| formula | space group | system | method | remark | isotropic ⁹¹Zr hyperfine coupling a [MHz] |
|---|---|---|---|---|---|
| monoclinic zirconium(IV) oxide | - | Sr–N complex (Sr_{Zr}–N_{O}), charge +2, spin 1/2, on the O site with 3 Zr at a mean 2.09 Å, about C1 symmetry, nucleus: Zr with 7 O at 2.01 to 2.35 Å, 3.15 Å from the atom with the most spin | r2SCAN on HSE06 geometries | the isotropic part is numerically unsure by about 3 MHz; the isotropic part lacks core polarization; in a test radical the isotropic part was over 25% off the all-electron value | -14.0 |
| HfZrO4 | Pc | Al on Zr's site next to a vacancy of O, polar orthorhombic phase, Hf and Zr in alternate (001) planes, charge 0, spin 1/2, on the O site with 2 Hf and 2 Zr at a mean 2.19 Å, about C1 symmetry, nucleus: Zr with 6 O at 2.04 to 2.24 Å, with the most spin | HSE06 | hardly checked against measurements for such a metal; much of the isotropic part may be the PAW potential's error; the isotropic part is numerically unsure by about 3 MHz; the orbital term is left out, and may be large; the isotropic part lacks core polarization | -84.8 |